DFT results

monoclinic FeNi₃P₂ [C2/c, monoclinic], (001) slab, film thickness 10.3 Å by r²SCAN (remark: doubtful) => density of states within about 0.2 eV of the Fermi energy 0.475 states/eV per atom, spin polarisation in the vicinity of the Fermi level -5.28 %, max. atomic spin moment ms 2.717 Bohr magnetons
cubic Y₆In₂C [Fm3̄m, cubic], (111) slab, film thickness 5.6 Å by HISS => density of states within about 0.2 eV of the Fermi energy 1.119 states/eV per atom
orthorhombic TaMoSi [Ima2, orthorhombic], (010) slab, film thickness 6.0 Å by r²SCAN => density of states within about 0.2 eV of the Fermi energy 0.706 states/eV per atom
AuZn2Ga [P4/mmm] by r²SCAN => density of states within about 0.2 eV of the Fermi energy 0.248 states/eV per atom, average Fermi velocity 10.58 10⁵ m/s
tetragonal EuPtGe₃ [I4mm, tetragonal], (100) slab, film thickness 8.9 Å by HSE (remark: doubtful) => density of states within about 0.2 eV of the Fermi energy 0.336 states/eV per atom
Mn₄FePtNi₄, (110)-oriented film, ca. 9 Å thick, in the ordered crystal's own setting, outermost Mn sites occupied by Co by HSE => density of states within about 0.2 eV of the Fermi energy 0.187 states/eV per atom, spin polarisation in the vicinity of the Fermi level -2.56 %, max. atomic spin moment ms 4.124 Bohr magnetons
orthorhombic HfGe [Cmcm, orthorhombic], (001) slab, film thickness 9.6 Å by HSE => density of states within about 0.2 eV of the Fermi energy 0.195 states/eV per atom
cubic MnPtCuAl [F4̄3m, cubic] by PBEsol+SOC => density of states within about 0.2 eV of the Fermi energy 0.481 states/eV per atom, max. atomic spin moment ms 3.413 Bohr magnetons, largest magnitude of the atomic orbital moment μL 0.028 Bohr magnetons
monoclinic Sc₅GeSe₅ [C2/m, monoclinic], (100) slab, film thickness 5.7 Å by r2SCAN+SOC => density of states within about 0.2 eV of the Fermi energy 0.329 states/eV per atom
NbIr₂Cu, (100)-oriented film, approximately 8 Å in thickness, {110}-oriented in the parent tetragonal frame, silver in place of the outermost copper by rev-vdW-DF2 => density of states within about 0.2 eV of the Fermi energy 0.831 states/eV per atom
orthorhombic Sc₂Ru₃Al [Cmmm, orthorhombic], (010) slab, film thickness 19.7 Å by r²SCAN => density of states within about 0.2 eV of the Fermi energy 0.849 states/eV per atom
tetragonal TaNb₈ [I4/mmm, tetragonal], (100) slab, film thickness 9.8 Å by r2SCAN+SOC => density of states within about 0.2 eV of the Fermi energy 0.848 states/eV per atom
EuIn₄, (110)-oriented film, approximately 9 Å thick, with Sn on the outermost In sites by HISS (remark: doubtful) => density of states within about 0.2 eV of the Fermi energy 0.291 states/eV per atom
tetragonal VMoRu [P4/nmm, tetragonal], (001) slab, film thickness 9.2 Å by SOGGA => density of states within about 0.2 eV of the Fermi energy 0.792 states/eV per atom
orthorhombic La₃Al₃Si [Imm2, orthorhombic], (010) slab, film thickness 6.6 Å by r2SCAN+SOC => density of states within about 0.2 eV of the Fermi energy 0.850 states/eV per atom
monoclinic Pd₅Au [C2/m, monoclinic] by HSE12 => density of states within about 0.2 eV of the Fermi energy 1.067 states/eV per atom